{"formula": "PtCaTeO6", "sg": "P312, No. 149", "case": "evaluated at temperature T = 300 K", "xc": "DFT (r2SCAN)", "median speed of heat-carrying phonons along the highest-κ direction [km s⁻¹]": 2.4, "median lifetime of the phonons responsible for heat conduction along the easiest heat-flow direction [ps]": 16}
{"formula": "Cr2VO5", "sg": "I41/amd", "case": "at 300 K", "xc": "r²SCAN+U", "median phonon group velocity (heat-carrying modes, minimum-κ direction) [km s⁻¹]": 2.8, "median lifetime of heat-carrying phonons along the direction of lowest thermal conductivity [ps]": 13}
{"formula": "WMo3Te4S4", "sg": "P-6m2", "case": "at 600 K", "xc": "r²SCAN+rVV10", "median phonon group velocity (heat-carrying modes, minimum-κ direction) [km s⁻¹]": 1.5, "median lifetime of heat-carrying phonons along the direction of lowest thermal conductivity [ps]": 49}
{"formula": "GaGeS", "sg": "R-3m, No. 166", "case": "evaluated at temperature T = 300 K", "xc": "r²SCAN+rVV10", "median speed of heat-carrying phonons along the highest-κ direction [km s⁻¹]": 1.9, "median lifetime of the phonons responsible for heat conduction along the easiest heat-flow direction [ps]": 28}
{"formula": "ZnSrBaP2", "sg": "Cmc2_1, No. 36", "case": "evaluated at temperature T = 300 K", "xc": "r²SCAN+rVV10", "median phonon group velocity (heat-carrying modes, minimum-κ direction) [km s⁻¹]": 2.1, "median lifetime of heat-carrying phonons along the direction of lowest thermal conductivity [ps]": 10}
{"formula": "SnGeSe2", "sg": "Pmc2_1, No. 26", "case": "evaluated at temperature T = 300 K", "xc": "r²SCAN+rVV10", "median phonon group velocity (heat-carrying modes, minimum-κ direction) [km s⁻¹]": 1.3, "median lifetime of heat-carrying phonons along the direction of lowest thermal conductivity [ps]": 19}
{"formula": "BaGeTeO6", "sg": "P-6c2, No. 188", "case": "evaluated at temperature T = 300 K", "xc": "DFT (r2SCAN)", "median speed of heat-carrying phonons along the highest-κ direction [km s⁻¹]": 2.2, "median lifetime of the phonons responsible for heat conduction along the easiest heat-flow direction [ps]": 14}
{"formula": "AgSnTeO6", "sg": "C2/c", "case": "at 600 K", "xc": "DFT (r2SCAN)", "median speed of heat-carrying phonons along the highest-κ direction [km s⁻¹]": 2.1, "median lifetime of the phonons responsible for heat conduction along the easiest heat-flow direction [ps]": 6.0}
{"formula": "MoWO4", "sg": "Cmmm, No. 65", "case": "evaluated at temperature T = 600 K", "xc": "r²SCAN+U", "median phonon group velocity (heat-carrying modes, minimum-κ direction) [km s⁻¹]": 2.4, "median lifetime of heat-carrying phonons along the direction of lowest thermal conductivity [ps]": 8.2}
{"formula": "WCuO4", "sg": "P-1, No. 2", "case": "evaluated at temperature T = 600 K", "xc": "DFT (r2SCAN)", "median phonon group velocity (heat-carrying modes, minimum-κ direction) [km s⁻¹]": 1.5, "median lifetime of heat-carrying phonons along the direction of lowest thermal conductivity [ps]": 6.9}
{"formula": "SnMnO4", "sg": "Cmmm, No. 65", "case": "evaluated at temperature T = 600 K", "xc": "r²SCAN+U", "median phonon group velocity (heat-carrying modes, minimum-κ direction) [km s⁻¹]": 3.0, "median lifetime of heat-carrying phonons along the direction of lowest thermal conductivity [ps]": 6.6}
{"formula": "Ga5As3Se3", "sg": "Pmm2, No. 25", "case": "evaluated at temperature T = 600 K", "xc": "r²SCAN+rVV10", "median speed of heat-carrying phonons along the highest-κ direction [km s⁻¹]": 1.7, "median lifetime of the phonons responsible for heat conduction along the easiest heat-flow direction [ps]": 13}
{"formula": "CrBeDy3S7", "sg": "P6_3, No. 173", "case": "evaluated at temperature T = 600 K", "xc": "DFT (r2SCAN)", "median speed of heat-carrying phonons along the highest-κ direction [km s⁻¹]": 2.0, "median lifetime of the phonons responsible for heat conduction along the easiest heat-flow direction [ps]": 5.7}
{"formula": "NaP2", "sg": "C2/m, No. 12", "case": "evaluated at temperature T = 600 K", "xc": "DFT (r2SCAN)", "median phonon group velocity (heat-carrying modes, minimum-κ direction) [km s⁻¹]": 1.6, "median lifetime of heat-carrying phonons along the direction of lowest thermal conductivity [ps]": 1.8}
{"formula": "Ca2Ba2Sb2O", "sg": "I4/mmm, No. 139", "case": "evaluated at temperature T = 300 K", "xc": "r²SCAN+rVV10", "median phonon group velocity (heat-carrying modes, minimum-κ direction) [km s⁻¹]": 1.5, "median lifetime of heat-carrying phonons along the direction of lowest thermal conductivity [ps]": 22}
{"formula": "1T-PtS2", "case": "evaluated at temperature T = 600 K", "xc": "r²SCAN+rVV10", "median speed of heat-carrying phonons along the highest-κ direction [km s⁻¹]": 2.7, "median lifetime of the phonons responsible for heat conduction along the easiest heat-flow direction [ps]": 21}
{"formula": "TiRb2P2", "sg": "Ibam, No. 72", "case": "evaluated at temperature T = 600 K", "xc": "r²SCAN+rVV10", "median phonon group velocity (heat-carrying modes, minimum-κ direction) [km s⁻¹]": 1.4, "median lifetime of heat-carrying phonons along the direction of lowest thermal conductivity [ps]": 3.1}
{"formula": "AuAgK2Te2", "sg": "P-6m2, No. 187", "case": "evaluated at temperature T = 300 K", "xc": "r²SCAN+rVV10", "median phonon group velocity (heat-carrying modes, minimum-κ direction) [km s⁻¹]": 1.1, "median lifetime of heat-carrying phonons along the direction of lowest thermal conductivity [ps]": 41}
{"formula": "PrKF4", "sg": "Pnma, No. 62", "case": "evaluated at temperature T = 600 K", "xc": "DFT (r2SCAN)", "median phonon group velocity (heat-carrying modes, minimum-κ direction) [km s⁻¹]": 1.8, "median lifetime of heat-carrying phonons along the direction of lowest thermal conductivity [ps]": 5.1}
{"formula": "PdPS", "sg": "Pbcn, No. 60", "case": "evaluated at temperature T = 300 K", "xc": "r²SCAN+rVV10", "median speed of heat-carrying phonons along the highest-κ direction [km s⁻¹]": 2.9, "median lifetime of the phonons responsible for heat conduction along the easiest heat-flow direction [ps]": 45}
{"formula": "NiBaTeO6", "sg": "P312, No. 149", "case": "evaluated at temperature T = 600 K", "xc": "r²SCAN+U", "median phonon group velocity (heat-carrying modes, minimum-κ direction) [km s⁻¹]": 2.1, "median lifetime of heat-carrying phonons along the direction of lowest thermal conductivity [ps]": 8.0}
{"formula": "MnBr2", "sg": "P-3m1, No. 164", "case": "evaluated at temperature T = 300 K", "xc": "r²SCAN+U+rVV10", "median speed of heat-carrying phonons along the highest-κ direction [km s⁻¹]": 1.6, "median lifetime of the phonons responsible for heat conduction along the easiest heat-flow direction [ps]": 5.2}
{"formula": "HfLiRbS3", "sg": "Cmcm, No. 63", "case": "evaluated at temperature T = 600 K", "xc": "DFT (r2SCAN)", "median phonon group velocity (heat-carrying modes, minimum-κ direction) [km s⁻¹]": 1.6, "median lifetime of heat-carrying phonons along the direction of lowest thermal conductivity [ps]": 11}
{"formula": "Sr2Sb2O5", "sg": "Pnma, No. 62", "case": "evaluated at temperature T = 300 K", "xc": "DFT (r2SCAN)", "median speed of heat-carrying phonons along the highest-κ direction [km s⁻¹]": 1.9, "median lifetime of the phonons responsible for heat conduction along the easiest heat-flow direction [ps]": 15}
{"formula": "SrRuIrO6", "sg": "P312", "case": "at 600 K", "xc": "DFT (r2SCAN)", "median speed of heat-carrying phonons along the highest-κ direction [km s⁻¹]": 1.9, "median lifetime of the phonons responsible for heat conduction along the easiest heat-flow direction [ps]": 4.4}
{"formula": "AgSiF6", "sg": "P-1, No. 2", "case": "evaluated at temperature T = 300 K", "xc": "DFT (r2SCAN)", "median speed of heat-carrying phonons along the highest-κ direction [km s⁻¹]": 2.2, "median lifetime of the phonons responsible for heat conduction along the easiest heat-flow direction [ps]": 4.6}
{"formula": "SnK2As2S6", "sg": "P-3, No. 147", "case": "evaluated at temperature T = 300 K", "xc": "r²SCAN+rVV10", "median phonon group velocity (heat-carrying modes, minimum-κ direction) [km s⁻¹]": 1.4, "median lifetime of heat-carrying phonons along the direction of lowest thermal conductivity [ps]": 7.1}
{"formula": "Sr2CuB2O6", "sg": "C2/m, No. 12", "case": "evaluated at temperature T = 600 K", "xc": "DFT (r2SCAN)", "median speed of heat-carrying phonons along the highest-κ direction [km s⁻¹]": 2.4, "median lifetime of the phonons responsible for heat conduction along the easiest heat-flow direction [ps]": 0.63}
{"formula": "TiDyO3Cl", "sg": "C2/m, No. 12", "case": "evaluated at temperature T = 600 K", "xc": "DFT (r2SCAN)", "median phonon group velocity (heat-carrying modes, minimum-κ direction) [km s⁻¹]": 1.7, "median lifetime of heat-carrying phonons along the direction of lowest thermal conductivity [ps]": 5.4}
{"formula": "α-PrB3O6", "case": "evaluated at temperature T = 300 K", "xc": "DFT (r2SCAN)", "median phonon group velocity (heat-carrying modes, minimum-κ direction) [km s⁻¹]": 2.6, "median lifetime of heat-carrying phonons along the direction of lowest thermal conductivity [ps]": 6.0}
{"formula": "ThAgTlSe3", "sg": "Cmcm, No. 63", "case": "evaluated at temperature T = 300 K", "xc": "r²SCAN+rVV10", "median phonon group velocity (heat-carrying modes, minimum-κ direction) [km s⁻¹]": 0.93, "median lifetime of heat-carrying phonons along the direction of lowest thermal conductivity [ps]": 13}
{"formula": "ScCuBaSe3", "sg": "Cmcm, No. 63", "case": "evaluated at temperature T = 300 K", "xc": "DFT (r2SCAN)", "median speed of heat-carrying phonons along the highest-κ direction [km s⁻¹]": 1.7, "median lifetime of the phonons responsible for heat conduction along the easiest heat-flow direction [ps]": 7.3}